First-principles data

* GaP(110) contacted by ScIr2: r²SCAN specific interface energy γi 0.22 J/m2
* Ge(110) contacted by HfN: r²SCAN specific interface energy γi 1.06 J/m2
* W on InAlP2(001): r²SCAN specific interface energy γi 1.55 J/m2
* Ta on CdZnTe2(110): r²SCAN specific interface energy γi 0.94 J/m2
* CdS(000-1) contacted by Hf2Ga3: r²SCAN specific interface energy γi 0.22 J/m2
* Cd2SeTe(110) contacted by Nb2Se3: r²SCAN specific interface energy γi 0.37 J/m2
* InGaP2(001) contacted by VGe2: r²SCAN specific interface energy γi 0.97 J/m2
* AlSb(110) contacted by Mo3P: r²SCAN specific interface energy γi 1.23 J/m2
* ZnO(0001) contacted by PtGe2: r²SCAN specific interface energy γi 1.03 J/m2
* AlGaN2(0001) contacted by YZn: r²SCAN specific interface energy γi 0.07 J/m2
* 3C-SiC(110) contacted by PtZn: r²SCAN specific interface energy γi 2.15 J/m2
* 4H-SiC(000-1) contacted by Mo2B: r²SCAN specific interface energy γi 2.40 J/m2
* OsO2 on GaN(10-10): r²SCAN specific interface energy γi 0.33 J/m2
* Ge(001) contacted by Lu3Si5: r²SCAN specific interface energy γi 0.86 J/m2
* InP(001) contacted by ErSi: r²SCAN specific interface energy γi -0.24 J/m2
* GaN(000-1) contacted by V3Pt: r²SCAN specific interface energy γi 1.39 J/m2